Calculated properties

| Crystal | Space group | Case | Theory | Ordering energy ΔE_ord from a machine-learned interatomic potential, in cells optimised with that potential and not with DFT [meV atom⁻¹] |
|---|---|---|---|---|
| HfTiC (hafnium titanium carbide) | C2/m | pair: Hf Ti | a learned potential, in random cells that it relaxed and DFT didn't | -12 |